formula, symmetry, case, method, E_vac − EF [eV]
GaBiTe2, R-3m, "(10-10) surface, 6.3 Å film", TASK, 4.04
Pt2PdGe4, "R-3m, no. 166", "(11-20)-oriented surface, 9.9 Å thick film", MS-PBEl, 4.61
Hf3Si, "I-4, no. 82", "(100)-oriented surface, 10.8 Å thick film", HSE06, 3.63
Sc3RhAl3Sn2, P-62m, "(10-10) surface, 12.0 Å film", PBEsol, 3.72